Computed values

PBEsol run on cubic Ga₄CdZnO₈ (F-43m), at 7.5 gigapascals finished: volume = 10.6 Å³/atom
PBE run on BiInPI, 2D sheet (remark: doubtful) finished: ionization potential = 4.77 eV